Calculated properties

| formula | space group | system | theory | remark | result |
|---|---|---|---|---|---|
| cubic perovskite O3SiSr | - | point defect Bi_{Sr}, 1/8 substitution | AM05 | doubtful | net spin magnetization integrated over the cell 0.250 Bohr magnetons; largest atomic spin magnetic moment 0.018 Bohr magnetons |
| Rb5KAsBi | P3m1 | - | SCAN+rVV10 | - | formation enthalpy -0.39 eV/atom |
| In2Al3P2As3 | Cm | Sn substituting for Al (next to 1 As and 3 P), 1 in 15 | r2SCAN meta-GGA | - | a-axis length 13.49 angstrom; unit-cell parameter b 4.113 angstrom; unit-cell parameter c 10.01 angstrom; average distance from the dopant site to its 4 nearest neighbors 2.632 angstrom; ΔV/V (per-atom volumes) 1.419 % |
| ordered Rb0.8K0.2F | I4/mmm, no. 139 | (100) facet, 5.9 Å thick layer | HISS+SOC | - | calculated E_g 6.66 eV |
| ordered W0.5Mo0.5 | P4/nmm, no. 129 | (100) facet, 8.9 Å thick layer | MACE-MPA-0 (machine-learned potential) | - | surface energy γ 3.01 J/m^2 |
| Au2Ag | Pnma | (100) surface, 11.6 Å film | HSE06 hybrid DFT | - | calculated E_g 0.00 eV |
| B3RhW3 | Cmcm, no. 63 | point defect V_{W}⁰ (4-fold site), supercell size: 42 atoms | HSE06 hybrid DFT | - | D(E) averaged from about 0.4 eV below to about 0.4 eV above E_F 0.313 states/eV per atom |
| Ir | - | point defect V_{Ir}⁰, supercell size: 27 atoms | r2SCAN meta-GGA | - | D(E) averaged from about 0.4 eV below to about 0.4 eV above E_F 0.976 states/eV per atom |
| BNb4Si | P4/mcc, no. 124 | - | MACE-MPA-0 (machine-learned potential) | without LO-TO splitting | ω_max(Γ) 498 1/cm |
| HgZn4Te5 | Cm | Al substituting for Zn (site 2 of 4), 1 in 12 | DFT (PBEsol) | doubtful | substitution energy E_sub 1.09 eV |
| F2O3Te2 | P-1, no. 2 | free-standing 2D crystal, 2 layers thick | HSE06+D3 | - | calculated minimum direct energy gap 4.955 eV |
| Co3Fe4 | I4/mmm, no. 139 | (100) facet, 4.2 Å thick layer | HSE06 hybrid DFT | - | calculated E_g 0.00 eV |
| AsPtSb | P2_13, no. 198 | (001) facet, 6.2 Å thick layer | revTPSS | - | E_vac − E_CBM 4.51 eV |
| LaAgOSe | P4/nmm | (101) surface, 11.2 Å film | HISS+SOC | doubtful: it includes the strain energy of another functional's geometry | surface energy γ 0.78 J/m^2 |
| WPt3Cu2 | P4/mmm | - | rev-vdW-DF2 | - | D(E) averaged from about 0.4 eV below to about 0.4 eV above E_F 0.621 states/eV per atom |
| Br2ITi | Amm2, no. 38 | point defect V_{Br}⁰ (site 2 of 3), supercell size: 32 atoms | HSE06+D3(BJ) | - | calculated largest energy gap near the Fermi level 1.479 eV; calculated highest occupied to lowest unoccupied eigenvalue gap 0.000 eV |
| Zr3FeAl3Si2 | P-62m | (10-10) surface, 11.4 Å film | HSE06 hybrid DFT | - | E_vac − E_F 3.56 eV |
| GaIn3N5Sc | Imm2, no. 44 | (100) facet, 6.9 Å thick layer | vdW-DF2 | doubtful: the cells may differ in a second way, such as a distortion that only some of them made, so their differences needn't come from the stated change | E_vac − E_CBM 4.92 eV |
| Cd2HgSeTe2 | Cm | neutral Cd-on-Hg antisite, 36-atom cell | HSE06 hybrid DFT | - | calculated largest energy gap near the Fermi level 0.917 eV; calculated highest occupied to lowest unoccupied eigenvalue gap 0.917 eV |
| CoInSc3 | P6_3/mmc, no. 194 | (10-10) facet, 17.7 Å thick layer | r2SCAN meta-GGA | - | surface energy γ 0.99 J/m^2 |
| F6FrOs | R-3, no. 148 | point defect Li_{i}⁰, 24-atom host supercell, chemical potentials taken from the elemental phases | r2SCAN meta-GGA | doubtful: it includes the strain energy of another functional's geometry | energy of formation -2.86 eV |
| NbPd3Zn2 | P4/mmm, no. 123 | (110) facet, 8.0 Å thick layer | optPBE-vdW | - | D(E) averaged from about 0.2 eV below to about 0.2 eV above E_F 0.596 states/eV per atom |
| CaGa2Ni2 | Fmmm, no. 69 | - | PBEsol+DMFT | - | largest long-lived d-shell local moment in the paramagnetic state 0.059 Bohr magnetons; max. d-shell μ_inst 0.966 Bohr magnetons; mass enhancement m*/m 1.194 |
| AuGeTe4 | - | slab cut parallel to the (100) plane, ca. 10 Å thick, in the ordered crystal's own setting, outermost Te sites occupied by Se | rMS-RPBEl | - | calculated E_g 0.00 eV |